| Formula | Case | Functional | Remark | Result |
|---|---|---|---|---|
| CHCCHC* → 2 CHC* on O-precovered Ru(0001) (3.9 O/nm²) | surface cell area 1.02 nm² | harmonic transition-state theory on optB88-vdW//rev-vdW-DF2 | the same calculation in rev-vdW-DF2 missed its lab check on clean surfaces' barriers; the layer rearranges into a higher form than its reference, and a lower one may exist | log10 k$_f$(200 °C) in s⁻¹ -2.6; log10 k$_f$(300 °C) in s⁻¹ 0.3; log10 k$_f$(400 °C) in s⁻¹ 2.3; log₁₀(k_−1/s⁻¹), reverse step, per site with θ = 1 for each reacting adsorbate, T = 300 °C 3.8 |
| AlCl3* dissociation to AlCl2* + Cl* at the (321) surface of molybdenum | - | harmonic transition-state theory on rev-vdW-DF2 | this method missed its lab check on barriers; it probably has a faster way to split | log10 k$_f$(200 °C) in s⁻¹ 11.2; log10 k$_f$(300 °C) in s⁻¹ 11.5; log10 k$_f$(400 °C) in s⁻¹ 11.6; log₁₀(k_−1/s⁻¹), reverse step, per site with θ = 1 for each reacting adsorbate, T = 300 °C 4.9; common logarithm of the reaction probability per molecule striking the surface from the gas at 300 °C 0.0 |
| reaction cyclo[CCCHCHCHCH]* → CHCHCHCCCH* on Si-terminated hexagonal MoSi2(10-11) | - | harmonic transition-state theory on r2SCAN+rVV10//rev-vdW-DF2 | the same calculation in rev-vdW-DF2 missed its lab check on barriers | log10 k$_f$(200 °C) in s⁻¹ -7.2; log10 k$_f$(300 °C) in s⁻¹ -3.8; log10 k$_f$(400 °C) in s⁻¹ -1.3; log10 k$_b$(300 °C) in s⁻¹, backward reaction 2.4 |
| conversion of adsorbed CHCHCHCHC and adsorbed oxygen into adsorbed CCHCHCHC and adsorbed OH on Ir(111) | - | harmonic transition-state theory on RPBE//rev-vdW-DF2 | a much lower path may exist | log10 of the forward reaction rate per site in s⁻¹ at unit coverages and 200 °C -0.4; log10 of the forward reaction rate per site in s⁻¹ at unit coverages and 300 °C 2.1; log10 of the forward reaction rate per site in s⁻¹ at unit coverages and 400 °C 3.8; log₁₀(k_−1/s⁻¹), reverse step, per site with θ = 1 for each reacting adsorbate, T = 300 °C 0.2 |
| RhCl(CO)$_2$(a) → RhCl(CO)(a) + CO(a) on hydrogen-precovered rhodium (111) at 6.0 H nm⁻² | surface cell area 1.01 nm² | harmonic transition-state theory on rev-vdW-DF2 | this method missed its lab check on clean surfaces' barriers; the saddle has no imaginary mode on a rigid slab; the saddle is mainly another motion than the bond's breaking; may be too fast, as any rise to the separated fragments isn't counted | log10 k$_f$(200 °C) in s⁻¹ 11.3; log10 k$_f$(300 °C) in s⁻¹ 11.5; log10 k$_f$(400 °C) in s⁻¹ 11.7; log10 γ (reaction probability per gas-phase collision with the surface, no blocking by the layer, 300 °C) 0.0 |